Compound, Space group, Case, Functional, Remark, Result
calcium cadmium tin nitride (Ca2CdSnN), "P4/mmm, no. 123", -, PBEsol, -, density of states within about 0.2 eV of the Fermi energy 0.536 states/eV per atom; Hill-averaged shear modulus GH 35.78 GPa; isotropic Young's modulus in the Voigt–Reuss–Hill (VRH) scheme 90.36 GPa; elastic stiffness c11 118.6 GPa; elastic stiffness c12 25.13 GPa; elastic stiffness c13 48.88 GPa
strontium magnesium silicide (Sr7MgSi4), "P-43m, no. 215", -, r2SCAN, -, electron effective mass m* 0.89 m_0
LuAgSeTe, "R-3m, no. 166", -, HSE06, -, computed energy band gap 1.99 eV
KMg4SbBi2, "P4/mmm, no. 123", +1.6% uniaxial strain along [001], PBEsol+D3(BJ), -, "elastic strain energy 1.022 meV/atom; uniaxial stress (+ tensile, − compressive) 0.704 GPa"
ordered Mn2Ga0.5Al0.5, "Cmmm, no. 65", -3.6% biaxial strain in the (001) plane, r2SCAN+rVV10, -, density of states within about 0.2 eV of the Fermi energy 0.914 states/eV per atom; elastic strain energy 48.33 meV/atom; mean biaxial stress (tension positive) -20.81 GPa
SbN9, R-3, -, HSE06+D3(BJ), -, computed energy band gap 3.85 eV
V2CSn MAX phase, -, -, PBEsol, -, volume per atom 13.2 A^3/atom
BClBrI, P21/m, -, HSE06+D3, -, volume per atom 36.6 A^3/atom
Ti2Sn2O7, C2/m, -, LDA, -, hole effective mass (harmonic mean over directions) 0.242 m_0
intermetallic Fe9Zn2Cd, "Cmmm, no. 65", -, TM, doubtful, net magnetization 0.85 Bohr magnetons per atom
intermetallic BaLa2Hg3, "P4/mmm, no. 123", on the lattice of CaLa2Hg3, HSE06, -, computed energy band gap 0.00 eV
intermetallic LaZnGa2, "R-3m, no. 166", on the lattice of LaAuGa2, r2SCAN, -, electrical resistivity at 300 K 33.8 μΩ·cm
intermetallic MoRu2Ni, "P-6m2, no. 187", at 3 GPa, PBEsol, -, density of states within about 0.2 eV of the Fermi energy 1.294 states/eV per atom; mean Fermi velocity ⟨vF⟩ 3.128 10⁵ m/s; direction-averaged ωp 6.069 eV; unscreened plasma energy in the basal plane 6.326 eV; intraband plasma frequency ωp (E ∥ c) 5.521 eV; ρ × λ (directional average) 5.622 10⁻¹⁶ Ω m²
intermetallic TaIr2Cu, "I4/mmm, no. 139", -0.8% biaxial strain in the (001) plane, r2SCAN, -, lowest optical phonon frequency at Γ (imaginary shown as negative) 135.5 cm^-1
BaSrMgSb2, Cmc21, -, r2SCAN, -, mass density 4.540 g cm⁻³; average nearest-neighbor distance 3.107 Å; lattice parameter a 4.867 Å; b-axis length 18.68 Å; lattice parameter c 7.931 Å; mean bond length between the Mg site and its 4 nearest neighbours 2.938 Å
ordered ZnSn0.5Ge0.5O3, "R3, no. 146", -, SevenNet-0+D3(BJ) (machine-learned potential), without LO-TO splitting, ω_max(Γ) 622 cm^-1
In2ZnSiN4, "Pm, no. 6", -, MACE-MPA-0 (machine-learned potential), without LO-TO splitting, ω_max(Γ) 748 cm^-1
intermetallic Y2InCu3, "P4mm, no. 99", -, HSE03+SOC, -, computed energy band gap 0.00 eV
CsKPdCl4, Pmmm, -, PET-MAD-S 1.6 (machine-learned potential), -, ΔEf -1.64 eV per atom
In3TaS4, I-43m, -, EV93, doubtful, hole effective mass (harmonic mean over directions) 3.196 m_0
intermetallic BaIrNiCu, "R3m, no. 160", -, PBEsol, -, elastic stiffness c13 23.91 GPa; elastic stiffness c33 129.7 GPa; elastic stiffness c44 10.19 GPa; Poisson's ratio νH in the Hill approximation 0.336
Sr2Mn2OTe2F2, "I4/mmm, no. 139", -, r2SCAN, -, max. atomic spin moment ms 4.147 μ_B
SnPtSSe3, "P3m1, no. 156", -, HSE06+D3(BJ), -, computed energy band gap 0.33 eV
intermetallic HfCu4ZnAl2, "P4/mmm, no. 123", -, SG4, -, ΔEf -0.21 eV per atom
francium silver gallium fluoride (Fr2AgGaF6), "Fm-3m, no. 225", +1.5% biaxial strain in the (111) plane, HSE06+BSE, -, ground-state direct-exciton binding energy 2.300 eV
strontium copper silicide (SrCuSi), "P63/mmc, no. 194", -, r2SCAN, doubtful: two programs disagree under PBEsol, ρλ figure of merit for c-axis transport 140.0 10⁻¹⁶ Ω m²
TiNH, "F-43m, no. 216", +4.5% shear strain between [001] and [110], HSE06, -, lowest optical phonon frequency at Γ (imaginary shown as negative) 200.7 cm^-1
intermetallic TiMoRu2, "Cmcm, no. 63", -, r2SCAN, -, ΔEf -0.32 eV per atom
intermetallic BaLaPt2Bi2, "P-3m1, no. 164", on the lattice of BaLaNi2Bi2, r2SCAN, -, lowest optical phonon frequency at Γ (imaginary shown as negative) 46.58 cm^-1
In, "I4/mmm, no. 139", +2% uniaxial strain along [001], r2SCAN, -, basal-plane resistivity scaling figure of merit (ρ0λ) 7.661 10⁻¹⁶ Ω m²; ρλ figure of merit for c-axis transport 6.919 10⁻¹⁶ Ω m²
ordered Al0.25In0.5Ga0.25OF, "Cm, no. 8", -, SevenNet-0 (machine-learned potential), -, Debye temperature derived from elastic moduli 380.8 K
calcium silver indium sulfide (Ca2AgInS4), "Cm, no. 8", -, PET-OMAD-S (machine-learned potential), without LO-TO splitting, ω_max(Γ) 296 cm^-1